Calculated properties

compound; symmetry; system; functional; mean atomic volume [Å³ per atom]
NbZrSTe3; P3m1, trigonal; -; optPBE-vdW; 27.7
KCdFBrCl; Cm, monoclinic; -; PET-MAD-S 1.6 (machine-learned potential); 25.7
Nb6Co7 mu phase; -; at 10 GPa; DFT (r2SCAN); 13.0
Ru3CoAl4; I4/mmm, tetragonal; -; DFT (PBEsol); 12.8
Sc2In3Ga2N7; I4mm, tetragonal; -; PET-OMat-S (machine-learned potential); 11.8
Fe3Ni; P2/m, monoclinic; +1% uniaxial strain along [100]; DFT (PBEsol); 11.1
CoNi4Si10; C2/m; -; DFT (r2SCAN); 12.8
Y2AuPd3; P4mm, tetragonal; -; HSE12; 19.6
NbPdSi; Pnma, orthorhombic; -; HISS; 14.8
stannite Cu2CdSnS4; -; +1% uniaxial strain along [110]; hybrid DFT (HSE06); 21.6
VRhCoIr; Pmmm, orthorhombic; -1.6% biaxial strain in the (001) plane; DFT (r2SCAN); 12.5
TiMo2AlC2; P63/mmc; -; MACE-MPA-0 (machine-learned potential); 12.1